Calculated properties

formula	symmetry	system	functional	remark	result
layered hexagonal AlN doped with 41.7 cat% Sc, held flat	-	epitaxial constraint: wurtzite-phase (0001), biaxial strain -2%, single quasirandom configuration, Al<sub>28</sub>Sc<sub>20</sub>N<sub>48</sub>	r2SCAN+rVV10	-	crystal volume per cation-sublattice site 20.84 Å3; c/a ratio 1.413; σ<sub>∥</sub> (mean in-plane stress, tensile positive) -36.4 GPa
clean α-Al<sub>2</sub>O<sub>3</sub>(0001)	-	intact adsorbed pyridine, adsorbed at a surface density of 0.73 × 10¹⁴ per cm²	r2SCAN on r2SCAN+rVV10 geometries	-	vacuum-level shift upon adsorption (vs. the adsorbate-free surface) -1.19 eV
otherwise H-terminated Si(001)-2×1 with −3.0% in-plane strain	-	reaction Cl* + H* → HCl(g) (recombinative desorption; both atoms leave one Si atom) with both atoms from the first of two neighbouring top atoms that aren't dimerised (SiH-Cl and SiH-H), surface supercell of 2.22 nm²	transition-state theory on HSE06-D3(BJ)//r2SCAN+rVV10	r2SCAN+rVV10 missed its lab check on barriers	log10[k(400 °C)/s⁻¹] -5.1; log10[k(600 °C)/s⁻¹] -0.7; log10[k(800 °C)/s⁻¹] 2.0; log10[k(1000 °C)/s⁻¹] 3.9
2H-tungsten diselenide	-	K dopant on a W site	r2SCAN+rVV10	-	shortest K–Se bond length, q = 0 2.71 angstrom; K dopant offset from the lattice site at q = 0 0.33 angstrom
NiAl (nickel monoaluminide)	#221	free-standing 1.07 nm thick (111) film, 13 atomic layers, Al-terminated on both sides, ordered N adlayer of 7.1 atoms/nm² on the top surface, T = 300 K, transport along [1-21]	RPBE on rescaled r2SCAN geometries	not checked against measurements	G<sub>ball</sub>/W 8.53 G₀/nm; area-specific ballistic conductance G<sub>bal</sub>/A 0.605 ×10¹⁵ S/m²; area-normalized ballistic conductance relative to bulk 0.596; σ/σ<sub>bulk</sub> in the constant relaxation time approximation with τ = τ<sub>bulk</sub> 0.379; ballistic conductance normalized to the clean-film value in the same crystallographic direction 0.863
Al<sub>3</sub>Sc (scandium trialuminide)	#221	Ta on Al's site at the antiphase boundary on (111), rigid-body shift (1/2)[1-10]	r2SCAN (VASP)	-	relaxation volume far from the fault 5.9 Å3
w-aluminum nitride	-	H at an interstitial site adjacent to an Al monovacancy, charge -1, spin 1/2, about Cs symmetry, nucleus: N with 4 Al at 1.89 to 1.90 Å, 2.88 Å from the atom with the most spin	r2SCAN on HSE06 geometries	-	site spin magnetisation (Voronoi-cell integration) 0.039 electrons
B-tantalum pentoxide	-	Y dopant on a Ta site	r2SCAN	-	shortest Y–O bond length, q = 0 2.09 angstrom; Y dopant offset from the lattice site at q = 0 0.34 angstrom; shortest Y–O bond length, q = -1 2.12 angstrom; Y dopant offset from the lattice site at q = -1 0.13 angstrom; shortest Y–O bond length, q = -2 2.10 angstrom; Y dopant offset from the lattice site at q = -2 0.09 angstrom